Relaxed structures from a DFT study of In on Hf's site near the interface of amorphous HfO2 on amorphous InGaZnO4

They can include metastable forms and reference structures, such as a clean host or a free molecule. Learned potentials proposed many of the starting structures, and made any amorphous part.

A periodic cell (Ga20Hf39In21O160Zn20, charge +1), relaxed in r2SCAN:
260
Lattice="11 0 0 0 11 0 0 0 26.3517" pbc="T T T"
O 7.866 1.004 0.064
O 6.074 8.391 0.101
In 1.737 9.32 0.221
O 4.427 5.709 0.432
O 5.184 0.097 0.458
Ga 0.901 4.359 0.719
O 3.451 8.262 0.659
In 9.502 2.201 0.873
O 10.393 5.611 0.887
Zn 5.224 2.042 0.989
O 0.218 7.982 1.116
O 7.618 9.778 1.544
Zn 7.005 7.54 1.612
O 7.192 5.445 1.716
In 4.835 9.573 1.804
In 9.719 9.598 1.842
O 0.77 10.309 1.842
In 1.891 1.061 1.907
Zn 7.259 0.606 2.019
O 0.812 2.887 2.011
O 1.875 5.404 1.969
O 3.677 2.161 2.198
Ga 9.018 5.525 2.235
In 3.671 6.606 2.221
O 6.677 2.439 2.3
O 8.804 7.478 2.291
Ga 0.675 6.793 2.467
O 9.252 0.855 2.618
O 9.246 3.674 2.65
O 5.381 7.774 2.788
O 3.223 10.459 2.838
Zn 2.944 3.781 2.892
Zn 6.219 4.207 2.939
O 2.005 7.851 3.125
O 5.88 10.91 3.358
O 4.517 4.874 3.452
O 10.473 5.957 3.632
Ga 1.632 9.634 3.579
Zn 4.234 0.947 3.717
In 0.113 3.867 3.807
Zn 8.181 2.453 3.858
O 10.338 9.312 3.91
O 1.235 0.629 4.094
O 7.68 6.02 4.535
In 9.143 7.627 4.522
In 10.205 0.386 4.596
O 2.005 4.029 4.587
In 5.806 7.222 4.772
Ga 6.855 10.413 4.818
O 3.691 6.829 4.926
O 6.765 3.303 4.981
O 7.313 8.689 4.961
O 8.178 0.714 5.212
O 10.197 2.643 5.193
O 3.738 1.742 5.389
O 2.082 9.447 5.438
In 3.663 4.819 5.553
Ga 7.274 4.827 5.879
In 2.028 0.627 6.103
Zn 5.428 2.18 6.056
Ga 3.01 8.012 6.113
O 5.971 0.105 6.294
O 5.647 5.612 6.311
O 9.928 7.53 6.478
O 10.97 10.748 6.494
O 4.776 8.471 6.694
Zn 0.408 8.805 6.781
Ga 10.629 3.057 6.947
Ga 7.739 0.986 7.081
O 0.082 4.772 7.407
O 8.346 4.889 7.378
O 1.838 7.425 7.386
Ga 4.89 10.148 7.45
O 0.998 1.928 7.612
O 3.293 4.481 7.573
Ga 9.768 6.099 7.579
O 6.462 2.26 7.683
Zn 5.558 6.958 7.732
O 3.155 10.722 7.719
O 9.188 2.171 7.769
O 8.465 10.588 8.034
Zn 1.752 5.602 8.082
In 10.401 0.387 8.444
O 7.198 7.258 8.688
O 0.619 9.535 8.825
In 7.782 3.474 8.918
O 5.764 10.421 9.017
Zn 2.008 2.277 9.18
O 4.491 6.449 9.242
In 7.564 9.188 9.233
Ga 4.196 4.53 9.264
O 10.262 6.657 9.324
Ga 2.398 10.005 9.278
Zn 5.471 1.371 9.442
O 3.928 2.662 9.567
O 6.085 4.486 9.997
Ga 10.906 8.321 10.043
O 2.393 5.377 10.096
O 3.642 8.92 10.08
O 2.122 0.468 10.301
O 7.133 1.96 10.268
O 10.074 0.926 10.408
Ga 3.144 7.124 10.535
O 8.992 3.966 10.592
In 6.313 6.606 10.566
O 9.285 9.028 10.56
Ga 9.626 5.685 10.781
O 1.331 2.756 10.959
O 1.386 7.895 11.065
O 6.517 8.769 11.076
Ga 4.949 9.793 11.169
O 5.019 0.631 11.31
In 8.284 0.655 11.35
Zn 0.617 0.575 11.577
In 3.36 1.838 11.593
Ga 1.704 4.41 11.641
O 8.179 6.434 11.623
Zn 6.749 3.358 11.691
O 10.997 5.199 11.905
O 4.52 6.75 11.851
O 3.486 3.921 12.16
In 9.859 3.216 12.442
In 8.613 8.446 12.508
O 0.218 9.918 12.578
O 7.892 2.16 12.873
Ga 4.454 5.254 12.882
O 4.392 9.467 12.931
Ga 1.036 8.304 12.956
O 8.026 10.481 12.995
O 6.179 4.543 13.131
O 10.739 1.526 13.191
O 2.587 0.991 13.327
O 2.024 6.685 13.432
O 10.384 7.454 13.355
O 1.156 3.883 13.606
Zn 7.779 5.76 13.719
O 7.278 7.61 13.836
Zn 5.645 8.399 13.785
O 9.395 4.575 13.986
Zn 10.201 10.704 13.965
Hf 0.234 5.708 14.132
Zn 3.246 10.343 14.181
Hf 1.369 2.094 14.489
Hf 7.344 0.97 14.597
O 4.279 5.546 14.713
O 1.871 8.858 14.707
O 5.581 2.243 15.059
Hf 3.016 7.155 15.262
Hf 5.663 4.223 15.386
O 8.86 10.868 15.375
O 0.552 0.281 15.547
O 4.771 8.223 15.494
O 8.348 2.347 15.693
O 7.351 5.157 15.656
O 6.004 10.813 15.704
O 1.665 5.698 15.811
O 2.821 2.601 15.86
O 0.008 2.765 15.921
O 10.205 5.987 15.902
O 3.214 10.768 16.081
Hf 9.209 4.228 16.198
Hf 4.471 1.238 16.537
Hf 9.883 1.148 16.581
Hf 1.283 9.72 16.693
O 7.554 7.86 16.903
Hf 6.006 9.151 16.996
O 2.404 7.865 17.131
O 10.787 8.252 17.124
O 5.377 4.309 17.322
Hf 0.606 6.41 17.435
Hf 1.755 3.328 17.508
O 10.919 4.351 17.629
O 10.207 10.568 17.859
O 5.856 1.504 18.01
O 8.336 4.69 17.952
O 5.128 7.505 18
Hf 6.796 6.116 18.087
O 9.308 2.163 18.237
Hf 9.009 8.729 18.16
O 3.46 2.265 18.274
O 7.457 10.071 18.304
O 2.078 10.245 18.392
O 2.137 5.135 18.545
O 4.858 10.065 18.502
O 1.004 1.958 18.689
Hf 3.487 8.526 18.996
Hf 5.216 3.237 19.137
O 8.082 7.167 19.228
Hf 9.842 3.873 19.312
O 10.603 6.073 19.321
Hf 6.271 0.259 19.692
In 9.774 0.592 19.662
Hf 2.538 0.822 19.706
O 5.833 5.298 19.676
O 1.654 7.751 19.688
O 9.985 8.71 19.997
O 6.824 2.486 20.158
O 4.546 1.273 20.382
Hf 1.425 5.759 20.372
O 8.605 4.841 20.542
O 4.266 7.603 20.644
O 2.981 9.911 20.617
O 8.094 0.035 20.719
O 0.565 0.188 20.698
O 0.473 4.025 20.714
O 4.154 3.836 20.768
O 9.584 2.375 20.889
Hf 9.289 6.751 20.895
Hf 0.771 9.122 21.041
O 2.275 2.015 21.394
O 5.966 9.934 21.448
Hf 4.724 5.707 21.55
Hf 7.62 3.477 21.704
O 0.2 6.984 21.774
Hf 0.377 2.268 21.883
O 7.89 7.83 21.857
O 2.598 5.933 21.984
Hf 4.179 9.212 22.24
Hf 4.136 2.33 22.291
O 6.556 5.173 22.271
Hf 7.905 9.789 22.335
O 10.076 9.553 22.548
O 2.076 8.682 22.603
O 4.018 0.218 22.829
O 6.185 2.401 22.857
O 8.996 5.658 22.877
O 5.103 7.368 23.083
O 4.188 4.281 23.187
O 8.683 2.931 23.357
Hf 1.545 6.948 23.434
O 0.605 0.826 23.465
O 0.401 3.409 23.533
Hf 7.265 6.711 23.533
O 8.501 0.116 23.974
O 7.263 8.757 24.093
O 3.272 2.129 24.287
Hf 9.687 4.435 24.4
Hf 10.388 10.432 24.357
O 3.967 9.257 24.503
O 6.108 0.307 24.559
Hf 7.263 2.021 24.599
O 0.115 6.028 24.622
O 2.975 6.312 24.706
Hf 4.112 0.242 24.852
O 5.899 5.816 24.875
O 0.602 8.644 24.882
Hf 1.199 2.066 25.008
Hf 4.005 4.341 25.145
O 8.497 6.32 25.264
Hf 4.59 7.413 25.296
O 5.583 3.058 25.711
O 8.255 3.583 25.725
Hf 7.262 10.006 25.745
O 10.77 0.821 25.922
O 10.768 3.355 25.941
Hf 10.162 7.286 25.867
O 9.29 9.261 25.91
O 2.28 3.69 26.01
O 2.377 0.392 26.105
Zn 6.856 4.852 26.268

A periodic cell (Ga20Hf39In21O160Zn20, net moment 1 μB), relaxed in r2SCAN:
260
Lattice="11 0 0 0 11 0 0 0 26.3517" pbc="T T T"
O 7.871 1.029 0.026
O 6.057 8.403 0.092
In 1.724 9.328 0.226
O 4.415 5.712 0.421
O 5.17 0.1 0.453
O 3.441 8.272 0.648
Ga 0.887 4.36 0.715
In 9.488 2.202 0.865
O 10.386 5.617 0.889
Zn 5.223 2.039 0.984
O 0.208 7.986 1.114
O 7.63 9.782 1.514
Zn 6.991 7.543 1.605
O 7.186 5.461 1.703
In 4.832 9.58 1.804
In 9.698 9.59 1.849
O 0.744 10.317 1.84
In 1.881 1.061 1.905
Zn 7.258 0.605 2.032
O 0.8 2.886 2.005
O 1.858 5.401 1.972
O 3.666 2.165 2.196
Ga 9.003 5.537 2.236
In 3.655 6.609 2.184
O 6.643 2.448 2.308
O 8.799 7.482 2.311
Ga 0.66 6.792 2.467
O 9.249 0.887 2.631
O 9.234 3.687 2.647
O 5.36 7.772 2.782
O 3.199 10.458 2.826
Zn 2.936 3.786 2.89
Zn 6.184 4.223 2.881
O 1.993 7.851 3.123
O 5.848 10.885 3.374
O 4.503 4.893 3.452
O 10.471 5.956 3.644
Ga 1.611 9.633 3.576
Zn 4.222 0.944 3.712
Zn 8.138 2.459 3.817
In 0.102 3.868 3.799
O 10.336 9.322 3.92
O 1.227 0.632 4.096
O 7.671 6.017 4.536
In 9.131 7.63 4.517
In 10.192 0.406 4.588
O 1.995 4.02 4.589
In 5.79 7.208 4.754
Ga 6.84 10.405 4.818
O 3.675 6.83 4.949
O 6.766 3.288 5
O 7.295 8.679 4.975
O 8.17 0.702 5.217
O 10.205 2.649 5.201
O 3.73 1.736 5.393
O 2.062 9.446 5.441
In 3.654 4.816 5.547
Ga 7.264 4.821 5.873
Zn 5.425 2.179 6.048
In 2.015 0.633 6.101
Ga 2.997 8.019 6.125
O 5.965 0.111 6.296
O 5.638 5.607 6.312
O 9.922 7.539 6.476
O 10.959 10.762 6.496
O 4.76 8.482 6.702
Zn 0.397 8.82 6.773
Ga 10.627 3.066 6.949
Ga 7.726 0.991 7.075
O 0.07 4.782 7.421
O 8.33 4.907 7.381
O 1.826 7.442 7.407
Ga 4.879 10.16 7.447
O 0.992 1.938 7.623
O 3.276 4.477 7.573
Ga 9.756 6.111 7.577
O 6.453 2.264 7.683
Zn 5.55 6.967 7.719
O 3.141 10.726 7.723
O 9.181 2.183 7.768
Zn 1.744 5.611 8.075
O 8.453 10.606 8.053
In 10.391 0.403 8.442
O 7.175 7.282 8.697
O 0.609 9.555 8.838
In 7.765 3.479 8.905
O 5.752 10.429 9.01
Zn 2.009 2.287 9.185
O 4.465 6.463 9.222
In 7.532 9.212 9.247
Ga 4.187 4.538 9.254
O 10.233 6.679 9.324
Ga 2.394 10.016 9.287
Zn 5.455 1.357 9.459
O 3.923 2.672 9.583
O 6.069 4.505 9.988
Ga 10.883 8.34 10.045
O 2.379 5.378 10.099
O 3.626 8.935 10.12
O 2.129 0.484 10.307
O 7.114 1.979 10.27
O 10.066 0.946 10.407
Ga 3.123 7.13 10.522
O 8.969 3.982 10.588
In 6.288 6.62 10.56
O 9.263 9.049 10.573
Ga 9.6 5.703 10.777
O 1.315 2.761 10.966
O 1.362 7.893 11.061
O 6.494 8.78 11.103
In 8.271 0.672 11.335
Ga 4.913 9.782 11.261
O 5.013 0.616 11.35
Zn 0.614 0.61 11.568
In 3.369 1.844 11.601
Ga 1.687 4.417 11.64
O 8.153 6.445 11.625
Zn 6.749 3.384 11.679
O 4.497 6.743 11.827
O 10.976 5.214 11.899
O 3.464 3.924 12.183
In 9.845 3.235 12.432
In 8.56 8.456 12.507
O 0.248 9.951 12.577
O 7.893 2.183 12.862
Ga 4.438 5.268 12.875
Ga 1.029 8.324 12.95
O 4.338 9.392 13.004
O 8.015 10.508 12.986
O 6.171 4.564 13.123
O 10.729 1.548 13.189
O 2.582 1.011 13.338
O 10.368 7.483 13.346
O 2.005 6.713 13.44
O 1.132 3.912 13.605
Zn 7.764 5.794 13.727
O 7.291 7.639 13.896
Zn 5.646 8.403 13.868
Zn 10.202 10.716 13.949
O 9.371 4.595 13.981
Hf 0.211 5.737 14.121
Zn 3.221 10.367 14.205
Hf 1.353 2.119 14.481
Hf 7.344 0.98 14.573
O 4.275 5.581 14.705
O 1.849 8.876 14.737
O 5.578 2.247 15.009
Hf 2.985 7.167 15.277
Hf 5.655 4.232 15.354
O 8.866 10.878 15.359
O 0.56 0.304 15.543
O 4.766 8.201 15.629
O 8.335 2.355 15.682
O 7.331 5.18 15.685
O 6.02 10.809 15.683
O 2.803 2.642 15.85
O 1.652 5.714 15.809
O 10.979 2.776 15.903
O 10.192 5.997 15.896
O 3.241 10.803 16.097
Hf 9.215 4.224 16.178
Hf 4.454 1.306 16.517
Hf 9.877 1.153 16.572
Hf 1.237 9.735 16.711
O 7.53 7.881 16.936
Hf 6.034 9.229 17.022
O 2.358 7.876 17.144
O 10.759 8.251 17.123
O 5.328 4.211 17.27
Hf 0.586 6.415 17.445
Hf 1.753 3.352 17.515
O 10.91 4.356 17.613
O 10.258 10.568 17.837
O 8.345 4.664 17.939
O 5.054 7.458 17.904
O 5.82 1.464 18.002
Hf 6.862 6.072 18.048
O 9.297 2.147 18.23
Hf 9.008 8.729 18.178
O 3.439 2.273 18.269
O 7.506 10.123 18.3
O 2.094 10.272 18.378
O 2.124 5.154 18.542
O 4.917 9.986 18.578
O 0.988 1.992 18.697
Hf 3.423 8.551 19.002
Hf 5.208 3.229 19.133
O 8.081 7.145 19.219
Hf 9.855 3.855 19.315
O 10.589 6.074 19.315
O 5.822 5.294 19.591
Hf 6.271 0.268 19.728
In 9.766 0.584 19.653
Hf 2.526 0.843 19.717
O 1.613 7.771 19.696
O 9.964 8.717 20
O 6.822 2.481 20.141
O 4.535 1.281 20.376
Hf 1.414 5.775 20.382
O 8.606 4.817 20.517
O 4.274 7.594 20.565
O 2.968 9.924 20.612
O 8.1 0.043 20.731
O 0.559 0.191 20.686
O 0.471 4.038 20.715
O 4.158 3.845 20.762
O 9.593 2.367 20.877
Hf 9.275 6.717 20.911
Hf 0.732 9.135 21.072
O 2.267 2.03 21.392
Hf 4.717 5.718 21.532
O 5.97 9.95 21.456
Hf 7.609 3.484 21.701
O 0.185 6.972 21.777
O 7.891 7.832 21.842
Hf 0.369 2.275 21.891
O 2.596 5.954 21.974
O 6.545 5.184 22.226
Hf 4.172 9.233 22.241
Hf 4.132 2.345 22.304
Hf 7.895 9.786 22.34
O 10.095 9.544 22.541
O 2.072 8.684 22.593
O 4.001 0.222 22.828
O 6.174 2.405 22.837
O 8.979 5.654 22.867
O 5.088 7.381 23.04
O 4.176 4.289 23.185
O 8.675 2.931 23.346
Hf 1.543 6.955 23.444
O 0.601 0.833 23.456
O 0.397 3.419 23.531
Hf 7.256 6.71 23.522
O 8.507 0.105 23.952
O 7.255 8.752 24.087
O 3.265 2.131 24.287
Hf 9.673 4.447 24.39
Hf 10.382 10.435 24.36
O 6.108 0.31 24.549
O 3.968 9.261 24.487
Hf 7.254 2.03 24.603
O 0.112 6.028 24.62
O 2.971 6.324 24.695
Hf 4.112 0.244 24.852
O 5.901 5.834 24.851
O 0.609 8.64 24.875
Hf 1.196 2.069 25.006
Hf 4.003 4.354 25.149
O 8.494 6.327 25.26
Hf 4.595 7.419 25.29
O 5.573 3.056 25.697
O 8.245 3.603 25.708
Hf 7.263 10.015 25.752
O 10.772 0.818 25.912
O 10.756 3.354 25.936
Hf 10.157 7.289 25.862
O 9.293 9.259 25.884
O 2.269 3.698 26.004
O 2.371 0.395 26.102
Zn 6.865 4.887 26.247

A periodic cell (Ga20Hf39In21O160Zn20, charge -1), relaxed in r2SCAN:
260
Lattice="11 0 0 0 11 0 0 0 26.3517" pbc="T T T"
O 7.871 1.019 0.035
O 6.057 8.398 0.099
In 1.729 9.326 0.212
O 4.406 5.707 0.438
O 5.174 0.092 0.461
Ga 0.898 4.352 0.718
O 3.436 8.266 0.666
In 9.495 2.192 0.855
O 10.405 5.621 0.908
Zn 5.229 2.027 0.984
O 0.212 7.987 1.112
O 7.634 9.77 1.524
Zn 6.996 7.532 1.602
O 7.191 5.448 1.706
In 4.835 9.569 1.805
In 9.704 9.587 1.842
O 0.751 10.31 1.839
In 1.888 1.053 1.898
Zn 7.262 0.595 2.033
O 0.807 2.877 2.008
O 1.863 5.388 1.983
O 3.672 2.155 2.199
Ga 9.006 5.528 2.239
In 3.652 6.605 2.2
O 6.643 2.437 2.32
O 8.803 7.471 2.314
Ga 0.652 6.779 2.456
O 9.254 0.883 2.631
O 9.24 3.679 2.644
O 5.367 7.762 2.787
O 3.203 10.449 2.832
Zn 2.939 3.775 2.892
Zn 6.185 4.215 2.88
O 1.981 7.837 3.131
O 5.852 10.874 3.379
O 4.507 4.878 3.46
Ga 1.611 9.624 3.571
Zn 4.228 0.936 3.712
O 10.472 5.947 3.651
Zn 8.142 2.452 3.814
In 0.106 3.861 3.798
O 10.337 9.317 3.917
O 1.23 0.628 4.094
O 7.677 6.007 4.539
In 9.137 7.622 4.516
In 10.195 0.399 4.586
O 1.998 4.008 4.592
In 5.8 7.199 4.756
Ga 6.843 10.396 4.823
O 3.683 6.824 4.94
O 6.774 3.277 5.007
O 7.302 8.67 4.98
O 8.172 0.692 5.218
O 10.206 2.642 5.199
O 3.738 1.731 5.392
O 2.066 9.44 5.436
In 3.656 4.81 5.548
Ga 7.27 4.812 5.877
In 2.02 0.627 6.094
Zn 5.432 2.17 6.051
Ga 3.001 8.012 6.117
O 5.967 0.099 6.303
O 5.644 5.602 6.311
O 9.923 7.529 6.475
O 10.962 10.753 6.492
O 4.762 8.472 6.702
Zn 0.398 8.809 6.77
Ga 10.631 3.058 6.946
Ga 7.733 0.982 7.078
O 0.078 4.774 7.412
O 8.343 4.89 7.38
O 1.828 7.428 7.39
Ga 4.879 10.149 7.455
O 0.997 1.929 7.613
O 3.282 4.479 7.569
Ga 9.763 6.101 7.578
O 6.463 2.256 7.686
Zn 5.557 6.959 7.723
O 3.14 10.721 7.713
O 9.189 2.168 7.766
O 8.458 10.588 8.044
Zn 1.748 5.605 8.086
In 10.395 0.389 8.441
O 7.193 7.263 8.682
O 0.603 9.533 8.824
In 7.784 3.469 8.918
O 5.756 10.423 9.015
Zn 2.01 2.273 9.18
O 4.486 6.443 9.229
In 7.547 9.192 9.244
Ga 4.194 4.527 9.255
O 10.26 6.663 9.32
Ga 2.384 9.997 9.27
Zn 5.471 1.372 9.447
O 3.923 2.667 9.564
O 6.085 4.481 9.985
O 3.639 8.912 10.046
O 2.387 5.376 10.093
Ga 10.893 8.326 10.052
O 2.122 0.462 10.296
O 7.143 1.961 10.268
O 10.078 0.913 10.407
Ga 3.141 7.124 10.529
O 9.027 3.953 10.568
In 6.309 6.599 10.561
O 9.269 9.024 10.572
Ga 9.63 5.679 10.774
O 1.328 2.751 10.955
O 1.383 7.898 11.058
O 6.489 8.766 11.072
Ga 4.919 9.804 11.177
O 5.021 0.641 11.312
In 8.289 0.653 11.352
Zn 0.623 0.575 11.581
In 3.361 1.83 11.596
Ga 1.698 4.405 11.642
O 8.177 6.42 11.601
Zn 6.728 3.335 11.694
O 4.515 6.726 11.833
O 0.001 5.205 11.9
O 3.476 3.913 12.16
In 9.854 3.215 12.444
In 8.589 8.431 12.521
O 0.221 9.913 12.57
O 7.892 2.158 12.871
Ga 4.442 5.247 12.886
O 4.3 9.408 12.882
Ga 1.04 8.298 12.957
O 8.007 10.479 12.99
O 6.163 4.529 13.115
O 10.732 1.519 13.187
O 2.574 0.981 13.322
O 2.024 6.678 13.424
O 10.383 7.452 13.352
O 1.146 3.872 13.602
Zn 7.763 5.762 13.714
Zn 5.605 8.365 13.725
O 7.266 7.606 13.842
O 9.394 4.578 13.974
Zn 10.208 10.692 13.965
Hf 0.234 5.705 14.134
Zn 3.259 10.322 14.182
Hf 1.368 2.083 14.495
Hf 7.335 0.952 14.597
O 4.273 5.541 14.713
O 1.846 8.848 14.714
O 5.572 2.235 15.057
Hf 3.02 7.17 15.267
Hf 5.649 4.213 15.395
O 8.859 10.856 15.365
O 0.546 0.274 15.543
O 4.735 8.24 15.468
O 7.347 5.122 15.623
O 8.342 2.332 15.686
O 5.997 10.812 15.703
O 1.658 5.694 15.807
O 2.816 2.599 15.857
O 10.999 2.757 15.914
O 10.198 5.979 15.899
O 3.197 10.769 16.071
Hf 9.195 4.223 16.197
Hf 4.48 1.216 16.544
Hf 9.875 1.142 16.576
Hf 1.271 9.71 16.703
O 7.55 7.836 16.908
Hf 5.981 9.094 16.971
O 2.399 7.856 17.134
O 10.778 8.24 17.127
O 5.371 4.299 17.326
Hf 0.603 6.401 17.435
Hf 1.751 3.32 17.511
O 10.916 4.343 17.626
O 10.204 10.558 17.847
O 8.328 4.691 17.942
O 5.863 1.503 18.009
O 5.144 7.505 18.029
Hf 6.769 6.116 18.134
O 9.302 2.156 18.227
Hf 8.988 8.716 18.164
O 3.457 2.255 18.27
O 7.445 10.055 18.292
O 2.066 10.24 18.395
O 2.136 5.125 18.543
O 4.844 10.068 18.472
O 1.002 1.945 18.682
Hf 3.51 8.508 19.014
Hf 5.207 3.227 19.148
O 8.074 7.166 19.248
Hf 9.831 3.869 19.308
O 10.598 6.066 19.32
Hf 6.271 0.246 19.678
In 9.78 0.583 19.652
Hf 2.545 0.811 19.706
O 5.812 5.282 19.693
O 1.658 7.741 19.684
O 9.987 8.703 19.991
O 6.824 2.49 20.155
O 4.549 1.27 20.375
Hf 1.421 5.754 20.372
O 8.609 4.832 20.542
O 2.99 9.909 20.611
O 8.097 0.024 20.7
O 0.568 0.177 20.693
O 0.473 4.018 20.705
O 4.258 7.602 20.671
O 4.143 3.826 20.782
O 9.593 2.361 20.873
Hf 9.283 6.738 20.908
Hf 0.767 9.112 21.032
O 2.273 2.004 21.387
O 5.969 9.935 21.443
Hf 4.714 5.703 21.564
Hf 7.599 3.493 21.704
O 0.198 6.977 21.771
Hf 0.376 2.263 21.873
O 7.887 7.83 21.857
O 2.582 5.915 21.99
Hf 4.18 9.202 22.241
Hf 4.134 2.324 22.301
O 6.549 5.179 22.276
Hf 7.889 9.788 22.326
O 10.082 9.544 22.538
O 2.075 8.675 22.593
O 4.009 0.21 22.832
O 6.177 2.395 22.849
O 8.993 5.673 22.89
O 5.104 7.377 23.093
O 4.183 4.273 23.203
O 8.68 2.933 23.338
Hf 1.546 6.945 23.434
O 0.604 0.826 23.457
O 0.397 3.407 23.525
Hf 7.262 6.712 23.542
O 8.505 0.124 23.947
O 7.273 8.76 24.096
O 3.261 2.117 24.289
Hf 10.38 10.43 24.34
Hf 9.684 4.439 24.379
O 3.952 9.252 24.511
O 6.109 0.298 24.556
Hf 7.269 2.011 24.591
O 0.119 6.023 24.627
O 2.971 6.314 24.702
Hf 4.113 0.234 24.848
O 5.907 5.825 24.879
O 0.605 8.641 24.873
Hf 1.198 2.066 25.001
Hf 4.014 4.344 25.16
O 8.496 6.324 25.288
Hf 4.59 7.406 25.302
O 5.582 3.048 25.707
O 8.26 3.584 25.704
Hf 7.264 10.008 25.757
O 10.772 0.821 25.911
O 10.766 3.359 25.938
Hf 10.162 7.288 25.86
O 9.297 9.262 25.888
O 2.28 3.684 26.013
O 2.373 0.391 26.107
Zn 6.883 4.864 26.249
